DFT results

r²SCAN predicts that monoclinic Zr5N2 (C2/c) has a mean Bader basin volume (Zr) of 19.3 Å³ and a mean Bader basin volume (N) of 12.4 Å³. r²SCAN+rVV10 gives triclinic C20H12Cl4N2O2 (P-1) a mean Bader basin volume (C) of 10.1 Å³, a mean Bader basin volume (H) of 5.4 Å³, a mean Bader basin volume (O) of 16.7 Å³, a mean Bader basin volume (N) of 19.8 Å³ and a mean Bader basin volume (Cl) of 28.7 Å³. r²SCAN gives orthorhombic AgAu4 (Immm) a mean Bader basin volume (Ag) of 15.4 Å³ and a mean Bader basin volume (Au) of 18.0 Å³. r²SCAN gives Ba2HfTiO6 (Fm-3m) a mean Bader basin volume (Ba) of 21.1 Å³, a mean Bader basin volume (Hf) of 9.8 Å³, a mean Bader basin volume (Ti) of 6.9 Å³ and a mean Bader basin volume (O) of 12.8 Å³. r²SCAN gives trigonal NaIrIO6 (P312) a mean Bader basin volume (Na) of 8.6 Å³, a mean Bader basin volume (Ir) of 12.4 Å³, a mean Bader basin volume (I) of 9.6 Å³ and a mean Bader basin volume (O) of 14.6 Å³. r²SCAN predicts that MgAuF6 (C2/c) has a mean Bader basin volume (Mg) of 4.6 Å³, a mean Bader basin volume (Au) of 12.8 Å³ and a mean Bader basin volume (F) of 13.7 Å³. r²SCAN predicts that tetragonal ScPd5Te (P4/mmm) has a mean Bader basin volume (Sc) of 9.9 Å³, a mean Bader basin volume (Pd) of 18.1 Å³ and a mean Bader basin volume (Te) of 21.4 Å³. r²SCAN gives orthorhombic Cu6Ag (Immm) a mean Bader basin volume (Cu) of 11.7 Å³ and a mean Bader basin volume (Ag) of 15.9 Å³.